Crystal & Symmetry & Case & Method & Remark & Result \\
\hline
gas-phase dissociative ionization e⁻ + MoCpMe(CO) → MoMe(CO) + Cp⁺ + 2 e⁻ & - & - & PBE0-D3(BJ)//ωB97X-D3(BJ) & not checked against measurements; a ground state's spin is unsure & 0 K thermochemical threshold energy 12.07 eV \\
a-SiO₂ with a surface OH coverage of 4.1 per nm² & - & reaction [C4H9O3P]H* + Hf(MeCp)2Me(OMe) → [C4H9O3P]Hf(MeCp)2(OMe)* + CH4 (Hf(MeCp)2Me(OMe) = methoxo(methyl)bis(methylcyclopentadienyl)hafnium) at a full inhibitor layer of butylphosphonic acid (bound by BuPO3H2 + OH* → PC4H10O3* + H2O; 3.4 per nm²), supercell area of 1.45 nm² & HSE06-D3(BJ)//r2SCAN+rVV10 & not checked against measurements; a spectator ligand has slipped on or left its metal; one patch of a glass that a learned potential made; the slab has a lower form & reaction energy to the adsorbed products, relative to the separated reactants -1.95 eV \\
H interstitial in amorphous In-Sn-Zn-O (In:Sn:Zn = 3:1:2) & - & q = +1, O–H configuration, O bonds to In/Zn/In of 2.16/2.17/2.41 Å, second-shortest H–O distance 1.73 Å & DFT (r2SCAN) & a learned potential made the glass; this method's wavenumbers just missed their lab check & harmonic wavenumber of the O–H stretching mode 3312 cm-1; length of the O–H bond 0.983 Å; QTAIM charge of H 0.60 e \\
gas-phase dissociation Ta(iPr)Cl4 → TaCl4 + iPr & - & - & r2SCAN-D4//ωB97X-D3(BJ) & not checked against measurements & dissociation energy at 0 K 1.96 eV \\
Ca2SnGe2 & P4/mbm & r2SCAN structure & PBEsol + Boltzmann transport with a constant relaxation time & the same calculation in r2SCAN missed its lab check on Hall coefficients for a constant mean free path & initial slope dρ_H/dB of the ordinary Hall resistivity for B ∥ a at 295 K (negative if electron-like) -0.823 ×10⁻¹⁰ m³/C; low-field ordinary Hall coefficient RH at 295 K for B ∥ c 6.33 ×10⁻¹⁰ m³/C; orientation-averaged normal Hall coefficient at 295 K (low field, negative for n-type conduction) 1.56 ×10⁻¹⁰ m³/C \\
gas-phase reaction HfCl4 + Si(OH)(CH3)(OSiH3)2 → Hf(OSi(CH3)(OSiH3)2)Cl3 + HCl & - & second reactant: a molecular model of a silanol beside a methyl; surface modeled: a low-k organosilicate & ωB97M-V//ωB97X-D3(BJ) & not checked against measurements; the saddle lies below the separated products; another of the model's groups binds in the highest saddle, which may lie too low & enthalpy barrier at 298 K with respect to the free reactants on the singlet potential energy surface -33.3 kJ/mol \\
BN (boron nitride) & F-43m, no. 216 & Ti interstitial, lowest-energy state along the hop path & DFT (PBEsol) & a rival form or path lies close; not checked against measurements & relaxation volume in charge state +2 with the Fermi level at the valence band maximum 19.1 Å3; relaxation volume in charge state +2 with the Fermi level at the conduction band minimum 20.0 Å3 \\
a-Al₂O₃ with a surface OH coverage of 7.2 per nm² & - & MoOF4 adsorbed on a full inhibitor layer of (dimethylamino)trimethylsilane (bound by SiMe3(NMe2) + H* → SiC3H9* + C2H7N; 2.7 per nm²), supercell area of 1.11 nm² & r2SCAN+rVV10 & not checked against measurements; one patch of a glass that a learned potential made; the slab has a lower form & molecular E_ads, negative for exothermic adsorption -0.81 eV \\